TiMoGe$_2$ in P$\bar{6}$m2, (0001) in-plane biaxial strain of +0.8% by SevenNet-l3i5 (machine-learned potential) -> energy relative to the unstrained cell 0.890 meV/atom, mean in-plane stress, positive in tension 1.076 GPa
Cd2SeTe in R3m, +1.2% biaxial strain in the (0001) plane by DFT (PBE) -> energy relative to the unstrained cell 2.031 meV/atom, mean in-plane stress, positive in tension 0.815 GPa
ordered Mo$_{0.25}$W$_{0.75}$ in Fm$\bar{3}$m, (001) in-plane biaxial strain of +1% by PET-MAD-S 1.6 (machine-learned potential) -> energy relative to the unstrained cell 4.038 meV/atom, mean in-plane stress, positive in tension 4.093 GPa
ordered W$_{0.5}$Mo$_{0.5}$SSe in P$\bar{6}$m2, +1% axial strain along [1$\bar{1}$00] at fixed cross-section by rev-vdW-DF2 -> energy relative to the unstrained cell 1.110 meV/atom, uniaxial stress, positive in tension 2.025 GPa
SnGeTe2 in R-3m, +1.6% biaxial strain in the (0001) plane by r2SCAN meta-GGA -> energy relative to the unstrained cell 3.659 meV/atom, mean in-plane stress, positive in tension 1.288 GPa
LuGaO$_3$ in P6$_3$/mmc, (0001) biaxial strain, ε$_∥$ = +1%, ε$_⊥$ = 0 by DFT-LDA (remark: doubtful: it includes the strain energy of another functional's geometry) -> energy relative to the unstrained cell 6.980 meV/atom
Mg$_3$Se$_2$Te in P3m1, (0001) in-plane biaxial strain of -0.75% by PET-OMat-S (machine-learned potential) -> energy relative to the unstrained cell 0.746 meV/atom, mean in-plane stress, positive in tension -0.542 GPa
α-Si$_3$N$_4$, uniaxially strained by +0.8% along [11$\bar{2}$0] by DFT (PBE) -> energy relative to the unstrained cell 0.560 meV/atom, uniaxial stress, positive in tension 2.477 GPa